{"compound": "Si(100)-(2×1), with one H on each dimer atom", "system": "band of the rock of CH3 bonded to C (mixed with the C-C stretch of CH2 bonded to C and Si; C-C stretch of CH3 bonded to C; the 2nd highest in wavenumber of 3 such; one mode per cell) at the reacting site after the step Si-H* + Si(nPr)Cl3 → Si-Si(nPr)Cl2* + HCl, 1.2 nm² cell", "method": "rev-vdW-DF2", "remark": "the product may have lower forms", "harm. freq. [1/cm]": 884}
{"compound": "α-Al2O3", "space_group": "R-3c", "system": "interstitial O, charge +1, C1 symmetry, local vibrational mode: the only one, mainly a stretch of O-O", "method": "HSE06 at r²SCAN's lattice", "remark": "its lab check passed, but had no case like this", "harm. freq. [1/cm]": 1226}
{"compound": "o-hafnium oxide", "space_group": "Pca2₁, #29", "system": "H-F pair (Hᵢ–F_O), charge 0, at a 3-fold site of O, C1 symmetry, local vibrational mode: the highest of 3", "method": "PBEsol at r²SCAN's lattice", "harm. freq. [1/cm]": 1554}
{"compound": "alpha-quartz SiO2", "space_group": "P3221", "system": "P on Si's site next to interstitial H, charge 0, C1 symmetry, local vibrational mode: the 3rd highest of 6, a bend or wag of H across its bond to P", "method": "PBEsol at r²SCAN's lattice", "remark": "may lie within the host's longitudinal optical band", "harm. freq. [1/cm]": 1182}
{"compound": "4H-silicon carbide", "space_group": "P6₃mc, #186", "system": "interstitial B atom (Bᵢ), 4H polytype, charge +3, C3v symmetry, local vibrational mode: the highest of 2, in a phonon gap", "method": "HSE06 at r²SCAN's lattice", "remark": "its lab check passed, but had no case like this", "harm. freq. [1/cm]": 666}
{"compound": "InGaZnO4", "space_group": "P2/m", "system": "N on O's site next to N on O's site, Ga and Zn ordered in rows, charge +1, Ci but nearly C2h symmetry, local vibrational mode: the highest of 3 found about its light atoms, mainly a stretch of N-N", "method": "r2SCAN meta-GGA", "remark": "its lab check passed, but had no case like this; the defect has a further local mode, which wasn't calculated", "harm. freq. [1/cm]": 997, "harmonic wavenumber ν̃ with both of the defect's nitrogen-14 atoms replaced by nitrogen-15 [1/cm]": 964}
{"compound": "wurtzite gallium nitride", "space_group": "P6₃mc, #186", "system": "H-Sc pair (Hᵢ–Sc_Ga), charge -1, Cs symmetry, local vibrational mode: the highest of 4, mainly a stretch of Sc-H", "method": "HSE06 at r²SCAN's lattice", "harm. freq. [1/cm]": 1655}
{"compound": "β-Si3N4(0001) with 6.0 NH2 and 6.0 NH per nm²", "system": "band of the rock of NH2 bonded to Si (the higher in wavenumber of 2 such; one mode per cell) at the reacting site after the step N-H* + HfCp(NMe2)3 → N-Hf(C5H5)(NMe2)2* + HNMe2, 1.5 nm² cell", "method": "DFT (PBEsol)", "remark": "such values missed their lab check in r2SCAN+rVV10; the product may have lower forms", "harm. freq. [1/cm]": 927}
{"compound": "Si2N2O", "space_group": "Cmc21", "system": "interstitial H, charge +1, C1 symmetry, local vibrational mode: the only one, mainly a stretch of N-H", "method": "r2SCAN meta-GGA", "harm. freq. [1/cm]": 3256, "wavenumber ν̃ in the harmonic approximation for ²H on the defect's H site [1/cm]": 2375, "harmonic wavenumber after ¹⁴N → ¹⁵N isotope substitution at an N site 1.04 Å from the defect H atom [1/cm]": 3249}
{"compound": "ordered Hf₀.₅Zr₀.₅O₂", "space_group": "Pc, #7", "system": "H-Sr pair (Hᵢ–Sr_Hf), polar orthorhombic phase, Hf and Zr in alternate (001) planes, charge -3, C1 symmetry, local vibrational mode: the 3rd highest of 3", "method": "r2SCAN meta-GGA", "harm. freq. [1/cm]": 1127, "wavenumber ν̃ in the harmonic approximation for ²H on the defect's H site [1/cm]": 835}
{"compound": "gaseous Ti(OH)⁺", "system": "triplet, cation of: hydroxotitanium", "method": "ωB97X-D3(BJ)", "harmonic vibrational wavenumber (mode 1 of 4, in increasing order) [1/cm]": 42, "harmonic vibrational wavenumber (mode 2 of 4, in increasing order) [1/cm]": 172, "harmonic vibrational wavenumber (mode 3 of 4, in increasing order) [1/cm]": 824, "harmonic vibrational wavenumber (mode 4 of 4, in increasing order) [1/cm]": 3935}
{"compound": "GaAs(110), with one OH on each top Ga and one H on each top As", "system": "band of the O-H stretch of OH bonded to Ga (6 modes per cell), 1.4 nm² cell", "method": "rev-vdW-DF2", "harmonic band position averaged over modes with intensities as weights [1/cm]": 3650}